DFT results

- M-dysprosium niobate: GGA-PBEsol magnetic moment 0.83 μB/atom
- LaFe2Si (space group R-3m), (11-20) surface, 8.1 Å film: r2SCAN+rVV10 magnetic moment 1.08 μB/atom
- Co₃Ta (space group I4/mmm, tetragonal), (100)-oriented surface, 5.4 Å thick film: BEEF-vdW magnetic moment 0.68 μB/atom
- Mn₂La₃N₅ (space group Immm, orthorhombic): BEEF-vdW (remark: not the ground state) magnetic moment 0.43 μB/atom
- ZnNi₆Ge (space group P4/mmm, tetragonal): BEEF-vdW magnetic moment 0.18 μB/atom
- Mn₄WNb₅ (space group P4/mmm, tetragonal), (101)-oriented surface, 12.0 Å thick film: r²SCAN magnetic moment 0.37 μB/atom
- Ta2NiS4 (space group P-3m1): r2SCAN+rVV10 (remark: doubtful: differences from other cells or methods may come from unequal k-meshes, smearings or other settings) magnetic moment 0.20 μB/atom
- CoV (space group Pm-3m, cubic): GGA-PBEsol magnetic moment 0.91 μB/atom